Task: estimate the DFT-r2SCAN result for cubic CoIn4 [Im-3m, #229].
Answer: D_calc 7.50 g/cm3, ΔE vs. competing phases 16 meV per atom, cohesive energy per atom 2.86 eV per atom and DOS(EF) 0.48 per eV per atom

Q: What does DFT-r2SCAN give for a monoclinic BiAl(BO3)2(111) slab [C2, #5]?
A: The γ_surf is 0.86 J m⁻².

Task: estimate the DFT-r2SCAN result for monoclinic Zr2S3 [P21/m, #11] (spin-paired calculation).
Answer: ΔEf -1.87 eV per atom

Q: What does r²SCAN+rVV10 give for the (320) surface of BeGeN2 [Pna21] (remark: may be polar)?
A: The γ_surf is 2.60 J m⁻².

Task: estimate the DFT-r2SCAN result for an orthorhombic CaIr3Si2(101) slab [Imma, #74].
Answer: WF 4.68 eV

Q: What does DFT-r2SCAN give for α-quartz-type beryllium fluoride?
A: The total magnetic moment per atom is 0.00 μ_B/atom.

Q: What does DFT-r2SCAN give for orthorhombic Mn2CoGe [Imm2, #44]?
A: The bulk modulus is 115 GPa.

Task: estimate the DFT-r2SCAN result for CrWO4 [Cmmm].
Answer: shear modulus μ 124 GPa and modulus of elasticity 318 GPa

Task: estimate the r²SCAN+rVV10 result for rhombohedral ordered Sn0.25Ge0.75Te [R3m, #160].
Answer: total magnetic moment per atom 0.00 μ_B/atom

Task: estimate the diffusion Monte Carlo on cohesion (with LDA's fixed nodes, against r²SCAN) result for orthorhombic Sr2OI2 [Ibam, #72].
Answer: DMC correction to the cohesive energy -0.01 eV per atom

Task: estimate the r²SCAN+U result for O3-type sodium cobalt oxide (spin-paired calculation).
Answer: ΔEf -1.53 eV per atom

Measurements on Al2Si2O7 (metakaolinite) find a formation enthalpy of -792.7 kcal/mol, or -3.125 eV/atom (298 K).
Q: What does r²SCAN+rVV10 give for monoclinic Al2Si2O7 [C2/c, #15]?
A: The ΔEf is -3.19 eV per atom.